With PBEsol ΔSCF on r²SCAN+rVV10 geometries, we obtain for a Ge atom (in GeH3; bonded to 3 H, and to Si and 2 Ni of the surface) of reacted GeH4 (split into GeH3 (on Ni and Si) and H (on Si)) on bare (010) surface of NiSi (space group Pnma, b < a and b < c) (surface coverage 0.89 nm⁻²) (remark: not checked against measurements; the thin slab distorts; the surface is metastable, as it has a lower form; a 3p hole stands in for the 3d one; other products may be lower) a core-level Ge 3d5/2 binding-energy shift (relative to Ge bonded to 4 H in gaseous GeH4, after adding the adsorbate-free surface's work function) of -2.31 eV.